* near-interface indium dangling bond (backed by two phosphorus atoms and one oxygen atom) in a stack of HfO2 on indium-terminated InP(001), 0.9 Å into the InP from interface 2, the lower cation-terminated (001) face of InP against HfO2, total charge +1, reaction: In-H → bare In + H in a nearby bond: HISS (remark: one path at one site in one model; an end point may not be fully relaxed; more than one step, with one saddle converged; the products have a lower arrangement; not checked against measurements) reverse barrier 0.58 eV
* wurtzite ZnO(0001) with a bridging hydroxyl coverage of 5.6 OH/nm², reaction O-H* + SnBr4 → O-SnBr3* + HBr (first ligand exchange), slab model with a 1.08 nm² lateral cell: rev-vdW-DF2//r2SCAN+rVV10 (remark: r2SCAN+rVV10 missed its lab check on barriers; a higher saddle may lie on the way; the polar slab has an unscreened field; the saddle covers only a later part of the step; the saddle covers only part of the step; the saddle may be that of another motion) energy barrier of the reverse surface reaction, from adsorbed products 0.04 eV
* Ge•(Si₂Ge) dangling bond near the relaxed Si0.5Ge0.5(001)/SiO2 boundary, 0.5 Å into the Si0.5Ge0.5 from interface 2, total charge 0, reaction: Ge-H + HCl → Ge-Cl + H2: r2SCAN+rVV10 (remark: one path at one site in one model; not checked against measurements) reverse barrier 1.11 eV
* bare cubic TaN(100), distorted, reaction BH3 → BH2* + H* (dissociative adsorption), slab model with a 1.54 nm² lateral cell: r2SCAN+rVV10 (remark: this method missed its lab check on barriers; a structure isn't fully relaxed; its electronic state is in doubt; the ideal slab's distortion is peculiar to this cell) reverse barrier 0.01 eV
* hydroxylated rutile SnO2(110) with 4.7 terminal OH and 4.7 bridging OH per nm², reaction O-H* + SnMe(NMe2)3 → O-Sn(NMe2)3* + CH4 (first ligand exchange), slab model with a 1.29 nm² lateral cell: RPBE//r2SCAN+rVV10 (remark: r2SCAN+rVV10 missed its lab check on barriers; a barrierless path may exist; a lower path may exist; other bonds change too; sensitive to the slab's thickness) energy barrier of the reverse surface reaction, from adsorbed products 2.44 eV
* β-Si3N4(0001) with 6.0 NH2 and 6.0 NH per nm², etch step (*N)2(*NH)Si(NH2) + HCl(g) + H2O(g) → (*N)2(*NH)SiCl + H2O(g) + NH3(g) (HCl replacing NH2, with H2O as the proton's relay), 1.50 nm² cell: ωB97M-V//r2SCAN+rVV10 with a CCSD(T) cluster correction (remark: r2SCAN+rVV10 missed its lab check on barriers; a higher saddle may lie on the way; the saddle covers only a later part of the step; the saddle covers only part of the step) transition-state energy relative to the adsorbed products 1.72 eV
* regular In-O bond near the interface of Al2O3 on cation-terminated In0.5Ga0.5As(001), 0.5 Å into the amorphous Al2O3 from interface 1, the upper cation-terminated (001) face of In0.5Ga0.5As against Al2O3, total charge 0, reaction: In-O + H2O → In-OH + H-O: RPBE (remark: one path at one site in one model; the products have a lower arrangement; not checked against measurements) reverse barrier 0.59 eV, EFS − EIS -0.13 eV
* α-cristobalite SiO2(101) slab with 4.9 single Si–OH groups per square nanometer of surface, reaction In-O-H* + GaMe3 → In-O-GaMe2* + CH4 (next cycle's ligand exchange; following O-H* + InMe3 → O-InMe2* + CH4 and then O-InMe2* + H2O → O-InMe(OH)* + CH4 and then O-InMe(OH)* + H2O → O-In(OH)2* + CH4; the grafted In is bonded to one O and one OH of the surface), simulation box cross-sectional area: 1.63 nm2: rev-vdW-DF2//r2SCAN+rVV10 (remark: r2SCAN+rVV10 missed its lab check on barriers; a barrierless path may exist; a higher saddle may lie on the way; the saddle covers only a later part of the step; the saddle covers only part of the step; the starting surface has a lower form) reverse energy barrier from the product state before desorption 1.08 eV